Task: estimate the r²SCAN result for the Al2Mg2B6O (0001) surface (space group No. 166).
Answer: surface energy γ 1.83 J/m^2

Task: estimate the r2SCAN+rVV10 result for the AcNaS2 (10-17) surface (space group No. 166).
Answer: surface energy γ 0.56 J/m^2

Task: estimate the r²SCAN result for the TiAlGaO5 (101) surface (space group No. 38).
Answer: surface energy γ 0.96 J/m^2

Q: What does r²SCAN give for the (111) surface of IrO2 (space group Pa-3)?
A: The surface energy γ is 1.83 J/m^2.

Task: estimate the r²SCAN result for the VF2 (001) surface (space group No. 60).
Answer: surface energy γ 0.93 J/m^2

Q: What does r2SCAN+rVV10 give for the (0001) surface of BeBCN3 (space group P1)?
A: The surface energy γ is 0.21 J/m^2.

Q: What does r²SCAN give for the Zn4Pt (110) surface (space group No. 8)?
A: The surface energy γ is 1.17 J/m^2.

Q: What does r²SCAN give for the (001) surface of Cu2HgSiTeS3 (space group Cm) (remark: perhaps lowered by a distortion)?
A: The surface energy γ is 0.58 J/m^2.

Task: estimate the r2SCAN+rVV10 result for the (11-21) surface of KGaAl2SnP4 (space group P3m1) (remark: may be polar).
Answer: surface energy γ 0.93 J/m^2

Task: estimate the r²SCAN result for the (021) surface of NaPd3H4 (space group Pbam).
Answer: surface energy γ 0.61 J/m^2

Task: estimate the r²SCAN result for the (102) surface of ZnMnS2 (space group I-42d).
Answer: surface energy γ 0.59 J/m^2

Q: What does r2SCAN+rVV10 give for the InCuP2Se6 (10-13) surface (space group No. 163) (remark: perhaps lowered by a distortion)?
A: The surface energy γ is 0.33 J/m^2.

Q: What does PBEsol give for the (10-11) surface of AlZr4N3 (space group P63/mmc)?
A: The surface energy γ is 2.09 J/m^2.

Q: What does r2SCAN+rVV10 give for the Sn2Cd2SbP3 (40-1) surface (space group No. 5)?
A: The surface energy γ is 0.73 J/m^2.

Q: What does r²SCAN give for the Ir5Fe (131) surface (space group No. 65)?
A: The surface energy γ is 2.43 J/m^2.

Task: estimate the r²SCAN result for the AlMgSiAs3 (100) surface (space group No. 20).
Answer: surface energy γ 0.91 J/m^2

Task: estimate the r2SCAN+rVV10 result for the Au3AsS3 (111) surface (space group No. 215).
Answer: surface energy γ 0.36 J/m^2

Q: What does r²SCAN give for the TiGaBiSrO6 (111) surface (space group No. 6)?
A: The surface energy γ is 0.97 J/m^2.

Q: What does r²SCAN give for the Ga2Zn2Co4Mn7V (101) surface (space group No. 111)?
A: The surface energy γ is 1.93 J/m^2.

Task: estimate the r2SCAN+rVV10 result for the ordered In0.8Ga0.2N (100) surface (space group No. 4).
Answer: surface energy γ 1.74 J/m^2

Q: What does r²SCAN give for the Al3Co2Mn5V2 (0001) surface (space group No. 164)?
A: The surface energy γ is 2.32 J/m^2.

Q: What does r²SCAN give for the Ac2Sb3S2 (010) surface (space group No. 63)?
A: The surface energy γ is 0.10 J/m^2.

Q: What does r²SCAN give for the (110) surface of NaCd2InS4 (space group I-42m)?
A: The surface energy γ is 0.48 J/m^2.

Task: estimate the r²SCAN result for the K5Te (011) surface (space group No. 59).
Answer: surface energy γ 0.11 J/m^2

Q: What does r²SCAN give for the (321) surface of Nb6RhAl (space group Pm-3)?
A: The surface energy γ is 2.48 J/m^2.

Task: estimate the r²SCAN result for the Ag5Sc6 (123) surface (space group No. 71).
Answer: surface energy γ 1.19 J/m^2

Q: What does r²SCAN give for the famatinite-type Ga0.75Al0.25As (102) surface?
A: The surface energy γ is 0.75 J/m^2.

Task: estimate the r²SCAN result for the (010) surface of Gd2Si2O7 (space group P21/c).
Answer: surface energy γ 0.90 J/m^2

Q: What does r²SCAN give for the (11-20) surface of Ag2PdO3 (space group P63cm)?
A: The surface energy γ is 0.82 J/m^2.

Q: What does r²SCAN give for the ZrGeSi (001) surface (space group No. 63)?
A: The surface energy γ is 1.34 J/m^2.

Q: What does r²SCAN give for the Bi2Pd2TiCa (110) surface (space group No. 122)?
A: The surface energy γ is 1.02 J/m^2.

Task: estimate the r²SCAN result for the NiLi2Si (101) surface (space group No. 131) (without spin polarization).
Answer: surface energy γ 0.97 J/m^2